Computed values

| Compound | Case | Theory | Remark | ⁷¹Ga quadrupolar coupling constant C_Q [MHz] | ηQ |
|---|---|---|---|---|---|
| InGaZnO4 (amorphous, low density, 5.53 g/cm³) | Ga atom (neighbours O at 1.86, 1.89 and 1.92 Å; H at 1.54 Å; nearest metal Ga at 2.75 Å; 1.54 Å from the defect) at an O vacancy holding one H (charge -1; as H on metal; the missing O was bonded to 3 In and 1 Ga; nearest metals Ga at 1.9 Å, In at 2.6 Å, In at 2.7 Å, In at 3.1 Å and Ga at 3.2 Å) | HSE06 on r2SCAN geometries | such values missed their lab check; a learned potential made the glass; metals trap two of the electrons, and in HSE06 such forms are almost never as stable as charge +1; includes a lasting rearrangement of the glass | -34.5 | 0.41 |